First-principles data

Mg5Sn2 in Ibam, no. 72, (110) face, film thickness 13.1 Å; PET-OMat-S (machine-learned potential); γ_surf: 0.47 J m⁻²
RhNbO4 in P2/c, (010) surface, 5.7 Å film; HISS (remark: doubtful: it includes the strain energy of another functional's geometry); γ_surf: 1.58 J m⁻²
IrAl3 in P42/mnm, (100) surface, 6.5 Å film; MACE-MPA-0 (machine-learned potential); γ_surf: 1.77 J m⁻²
Ta4Mn in I4/m, no. 87, (110) face, film thickness 15.3 Å; DFT (r2SCAN); γ_surf: 2.86 J m⁻²
ordered Mg0.2Cd0.8Se in Cm, no. 8, (010) face, film thickness 6.4 Å; vdW-DF-cx (remark: doubtful: it includes the strain energy of another functional's geometry); γ_surf: 0.52 J m⁻²
VNiGa in P-6m2, no. 187, (11-20) face, film thickness 8.1 Å; DFT (PBEsol); γ_surf: 2.21 J m⁻²
GaAs in P4_2/mnm, no. 136, (100) face, film thickness 10.4 Å; DFT-LDA (remark: doubtful: it includes the strain energy of another functional's geometry); γ_surf: 0.53 J m⁻²; vs observed: GaAs (F-43m): surface energy = 0.87 J/m² ((110) face, fracture energy, fracture experiments)
TiTa2Ru4Al in R-3m, no. 166, (11-20) face, film thickness 10.9 Å; r²SCAN+SOC (remark: doubtful: it includes the strain energy of another functional's geometry); γ_surf: 2.61 J m⁻²